DFT results

Formula  Symmetry  Functional  Remark  Formation energy [eV per atom]
La6Ag2Zn  P-3m1  SG4  doubtful: it includes the strain energy of another functional's geometry  -0.1
V7Si (vanadium silicide)  I4/mmm, tetragonal  BEEF-vdW  doubtful: it includes the strain energy of another functional's geometry  -0.2
Ga2Te5 (gallium telluride)  C2/m, monoclinic  rev-vdW-DF2  -  -0.2
Bi5SbSe3Te6  Cm, monoclinic  rev-vdW-DF2  doubtful: it includes the strain energy of another functional's geometry  -0.3
PtAuCuIn  I-4m2  DFT-PBEsol  -  -0.2
Zr3Hf4C2N5  I4mm, tetragonal  DFT-PBEsol  -  -1.7
Ti-Co-Ni-Zn compound Ti6Co5Ni3Zn2  Pm, monoclinic  DFT-PBEsol  -  -0.4
BeCu2Br4 (beryllium copper bromide)  I-42m, tetragonal  DFT (LDA)  doubtful: it includes the strain energy of another functional's geometry  -0.8
MgCd3Pt6Si2 (magnesium cadmium platinum silicide)  R3m, rhombohedral  DFT-PBEsol  -  -0.6
Rb2CuAgHfTe4  C222  DFT-r2SCAN  -  -0.9
Cd3ZnTe4 (cadmium zinc telluride)  Cm, monoclinic  DFT-HSE06  doubtful: it includes the strain energy of another functional's geometry  -0.6
Zr-Nb-Zn compound Zr4NbZn3  P4/mmm, tetragonal  DFT-PBEsol  -  -0.2
Sc-Pd-Ga compound Sc5PdGa4  P4/mmm, tetragonal  WC  doubtful: it includes the strain energy of another functional's geometry  -0.7
Zr-Ni compound Zr2Ni3  Cmce, orthorhombic  DFT-HSE06  -  -0.3
Ag2CaBaSeTeF2  Imm2, orthorhombic  DFT-HSE06  -  -2.1
Mg-Ni-Zn compound Mg5NiZn4  P4/mmm, tetragonal  MS-PBEl  doubtful: it includes the strain energy of another functional's geometry  -0.1